CuInO2 (P4mm) | PBE | density of states N(E) averaged over approximately E_F ± 0.2 eV: 0.384 states/eV per atom | mean Fermi velocity ⟨v_F⟩: 4.773 10⁵ m/s
CuGeSSe (Pm) | rev-vdW-DF2 | density of states N(E) averaged over approximately E_F ± 0.2 eV: 0.429 states/eV per atom
Cr3Si-type PtV3 | PBEsol | density of states N(E) averaged over approximately E_F ± 0.2 eV: 1.409 states/eV per atom
Cr2GeO6Pb (P4mm) | LDA | density of states N(E) averaged over approximately E_F ± 0.2 eV: 0.412 states/eV per atom | spin polarisation in the vicinity of the Fermi level: 99.42 % | largest atomic spin magnetic moment: 1.586 μB
Ni2GeSi (P21/m), at 2.5 GPa | LDA | density of states N(E) averaged over approximately E_F ± 0.2 eV: 0.283 states/eV per atom
BaFe2O6Sn (P4/mmm), at 1.5 GPa | LDA+U | density of states N(E) averaged over approximately E_F ± 0.2 eV: 0.287 states/eV per atom | spin polarisation in the vicinity of the Fermi level: 61.54 % | largest atomic spin magnetic moment: 3.776 μB
ordered Ta0.75Nb0.25Ru (I4/mmm) | r2SCAN | density of states N(E) averaged over approximately E_F ± 0.2 eV: 0.802 states/eV per atom
CrN2Nb (P-6m2) | PBEsol (remark: doubtful) | density of states N(E) averaged over approximately E_F ± 0.2 eV: 0.607 states/eV per atom | spin polarisation in the vicinity of the Fermi level: 49.07 %
TiMo (Cmmm), -1% biaxial strain in the (001) plane | revPBE | density of states N(E) averaged over approximately E_F ± 0.2 eV: 1.274 states/eV per atom | mean Fermi velocity ⟨v_F⟩: 4.247 10⁵ m/s
Se (C2/m) | LDA (remark: doubtful: the k-mesh, or the interpolation on it, may be too coarse) | density of states N(E) averaged over approximately E_F ± 0.2 eV: 0.182 states/eV per atom | mean Fermi velocity ⟨v_F⟩: 5.976 10⁵ m/s
Cd3Y2In3 (P-6m2), on the lattice of Mg3Y2In3 | PBEsol | density of states N(E) averaged over approximately E_F ± 0.2 eV: 0.568 states/eV per atom
CuZr (Cmcm) | rev-vdW-DF2 | density of states N(E) averaged over approximately E_F ± 0.2 eV: 0.967 states/eV per atom | mean Fermi velocity ⟨v_F⟩: 2.416 10⁵ m/s
FeB-type HfSi | PBE | density of states N(E) averaged over approximately E_F ± 0.2 eV: 0.223 states/eV per atom
orthorhombic GePt | PBE | density of states N(E) averaged over approximately E_F ± 0.2 eV: 0.254 states/eV per atom
Au5Br4F (I4/mmm) | WC | density of states N(E) averaged over approximately E_F ± 0.2 eV: 0.349 states/eV per atom
Ir2Pd (I4/mmm), -3% strain applied along the [001] axis | RPBE | density of states N(E) averaged over approximately E_F ± 0.2 eV: 1.254 states/eV per atom
GeN2Zn (P-6m2) | r²SCAN+rVV10 (remark: doubtful) | density of states N(E) averaged over approximately E_F ± 0.2 eV: 0.314 states/eV per atom
ordered Ta0.75Nb0.25C (C2/m) | LDA | density of states N(E) averaged over approximately E_F ± 0.2 eV: 0.326 states/eV per atom
HfZrN2 (P-3m1), -1.5% uniaxial strain along [11-20] | r2SCAN | density of states N(E) averaged over approximately E_F ± 0.2 eV: 0.270 states/eV per atom | E(ε) − E(0): 4.305 meV atom⁻¹ | tension-positive uniaxial stress: -7.490 GPa
B2 AlRu (Pm-3m) | vdW-DF-cx | density of states N(E) averaged over approximately E_F ± 0.2 eV: 0.799 states/eV per atom
CoMo2Ni (P3m1), at the lattice parameters of Mo2RuCo | PBEsol | density of states N(E) averaged over approximately E_F ± 0.2 eV: 1.049 states/eV per atom | mean Fermi velocity ⟨v_F⟩: 2.961 10⁵ m/s | spin polarisation in the vicinity of the Fermi level: -9.62 % | largest atomic spin magnetic moment: 0.884 μB
HfSSe3V (P3m1) | r²SCAN+rVV10 | density of states N(E) averaged over approximately E_F ± 0.2 eV: 0.294 states/eV per atom | spin polarisation in the vicinity of the Fermi level: 77.63 % | largest atomic spin magnetic moment: 1.384 μB
BaPtSi3 (I4mm), -1.5% uniaxial strain along [001] | PW91 | density of states N(E) averaged over approximately E_F ± 0.2 eV: 0.347 states/eV per atom
Mg2Sn2Zn (P2/c) | PBEsol (remark: doubtful) | density of states N(E) averaged over approximately E_F ± 0.2 eV: 0.372 states/eV per atom